## clean ruthenium (0001) surface, reaction Ru(EtCp)2 → C14H17Ru* + H* (by C-H scission; Ru(EtCp)2 = bis(ethylcyclopentadienyl)ruthenium) at a full inhibitor layer of butanoic acid (bound by nPrCOOH → C4H7O2* + ½ H2; 6.3 per nm²), lateral cell area: 1.57 nm²
r2SCAN+rVV10 results
remark: not checked against measurements; a structure isn't fully relaxed; from a constrained structure, not a true saddle; the inhibitors move aside, over an unknown barrier
energy of the transition state with respect to the separated reactants: 3.80 eV
activation energy from the adsorbed state: 4.34 eV
increase in TS energy caused by the inhibitor, relative to the uninhibited surface, each at its best site: 6.09 eV

## densified amorphous SiO2, reaction Si-O + HF → Si-F + H-O of one molecule with one Si-O bond, at one 1.65 Å bond picked for a low transition state, with the attacked Si bonded to 4 O, and the leaving O to 2 Si at an angle of 123° to the bond
PBE0-D3(BJ) on r2SCAN+rVV10 geometries results
remark: barely checked against measurements; the glass is a bond-switching model; probably about 0.2 eV too low, to judge by coupled cluster on molecules
reaction barrier measured from the free molecule and the empty glass: 0.37 eV
ΔE‡ relative to the molecule's lowest minimum beside the bond: 0.56 eV

## bare TiN(100), reaction Mo(MeCp)(CO)2(NO) → O* + C8H7MoNO2* (Mo(MeCp)(CO)2(NO) = dicarbonyl(methylcyclopentadienyl)(nitrosyl)molybdenum) at a full inhibitor layer of butanethiol (bound by BuSH → C4H9S* + ½ H2; 5.6 per nm²), 1.78 nm² cell
r2SCAN+rVV10 results
remark: not checked against measurements; a structure isn't fully relaxed; the inhibitors move aside, over an unknown barrier; the reference layer relaxed to a lower form; the top may be a constrained point on the way into the layer
energy of the transition state with respect to the separated reactants: 5.53 eV
increase in TS energy caused by the inhibitor, relative to the uninhibited surface, each at its best site: 8.04 eV

## clean tungsten (110) surface, reaction [C4H10O3P]H* + Mo(NtBu)2(NMe2)2 → [C4H10O3P]Mo(NtBu)2(NMe2)* + HNMe2 (Mo(NtBu)2(NMe2)2 = bis(tert-butylimido)bis(dimethylamido)molybdenum) at a full inhibitor layer of butylphosphonic acid (bound by BuPO3H2 → PC4H10O3* + ½ H2; 5.4 per nm²), lateral cell area: 1.48 nm²
rev-vdW-DF2//r2SCAN+rVV10 results
remark: not checked against measurements; from a constrained structure, not a true saddle
energy of the transition state with respect to the separated reactants: 5.27 eV
activation energy from the adsorbed state: 5.89 eV

## amorphous Al2O3 with 7.2 OH/nm², reaction [C4H12NSi]* + Mo(CO)6 → [C4H12NSi]Mo(CO)5* + CO at a full inhibitor layer of bis(dimethylamino)dimethylsilane (bound by SiMe2(NMe2)2 + H* → SiC4H12N* + C2H7N; 1.8 per nm²), less one molecule per cell,, lateral cell area: 1.11 nm²
ωB97M-V//r2SCAN+rVV10 results
remark: not checked against measurements; one patch of a glass that a learned potential made; the slab has a lower form
energy of the transition state with respect to the separated reactants: 0.75 eV
activation energy from the adsorbed state: 1.59 eV
energy change of reaction from isolated reactants to adsorbed products: -0.03 eV
net reaction energy with reactants and products at infinite separation: 0.05 eV

## amorphous HfO2 with 6.7 OH/nm², reaction O-[C3H9Si]* + Hf(NMe2)4 → O-Hf(NMe2)3* + [C3H9Si]NMe2 (Hf(NMe2)4 = tetrakis(dimethylamido)hafnium) at a full inhibitor layer of (diethylamino)trimethylsilane (bound by SiMe3(NEt2) + H* → SiC3H9* + C4H11N; 2.5 per nm²), less one molecule per cell,, lateral cell area: 1.19 nm²
ωB97M-V//r2SCAN+rVV10 results
remark: not checked against measurements; an unconfirmed saddle; one patch of a glass that a learned potential made; other bonds change too
energy of the transition state with respect to the separated reactants: 0.20 eV
activation energy from the adsorbed state: 1.35 eV

## amorphous InGaZnO4 with 6.9 OH/nm², reaction O-[C3H9Si]* + MoO2Cl2 → O-MoO2Cl* + [C3H9Si]Cl at a full inhibitor layer of (dimethylamino)trimethylsilane (bound by SiMe3(NMe2) + H* → SiC3H9* + C2H7N; 3.4 per nm²), less one molecule per cell,, lateral cell area: 1.16 nm²
ωB97M-V//r2SCAN+rVV10 results
remark: not checked against measurements; an unconfirmed saddle; one patch of a glass that a learned potential made; other bonds change too; the slab has a lower form
energy of the transition state with respect to the separated reactants: 0.48 eV
activation energy from the adsorbed state: 1.87 eV

## a-Si3N4 with an areal density of 4.3 per nm² for NH2 and 4.3 per nm² for NH, reaction [C5H7O2]* + Mo(CO)6 → [C5H7O2]Mo(CO)5* + CO at a full inhibitor layer of acetylacetone (enol) (bound by Hacac + NH2* → C5H7O2* + NH3; 3.4 per nm²), less one molecule per cell,, lateral cell area: 1.16 nm²
HSE06-D3(BJ)//r2SCAN+rVV10 results
remark: not checked against measurements; an unconfirmed saddle; its edge-sharing tetrahedra may be unusually reactive; one patch of a glass that a learned potential made; the slab has a lower form
energy of the transition state with respect to the separated reactants: 0.74 eV
activation energy from the adsorbed state: 1.36 eV

## clean copper (111) surface, reaction Ru(tmm)(CO)3 → Ru(CO)3* + tmm* (Ru(tmm)(CO)3 = tricarbonyl(trimethylenemethane)ruthenium) at a full inhibitor layer of 1-hexyne (bound by BuCCH → C6H9* + ½ H2; 6.1 per nm²), lateral cell area: 1.48 nm²
r2SCAN+rVV10 results
remark: not checked against measurements; from a constrained structure, not a true saddle; the inhibitors move aside, over an unknown barrier
energy of the transition state with respect to the separated reactants: 3.87 eV
activation energy from the adsorbed state: 4.19 eV
increase in TS energy caused by the inhibitor, relative to the uninhibited surface, each at its best site: 4.41 eV